First-principles data

Calculations on F diffusion along the bcc Mo Σ5[001](310) STGB with RPBE (remark: the same calculation in r2SCAN missed its lab check) yield an E(substitutional F) − E(most stable F state there) of 0.70 eV and an energy of the F interstitial relative to the lowest-energy F configuration there of 0.00 eV.
Calculations on F migration along a Σ3 [1$\bar{1}$0](111) symmetric tilt boundary of bcc-W with RPBE (remark: the same calculation in r2SCAN missed its lab check) yield an E(substitutional F) − E(most stable F state there) of 0.51 eV and an energy of the F interstitial relative to the lowest-energy F configuration there of 0.00 eV.